Calculated properties

compound  symmetry  theory  calculated band gap [eV]
Nb4Co4Si3Ge  No. 215  DFT (r2SCAN)  1.1
WRuB4  No. 187  TM  0.0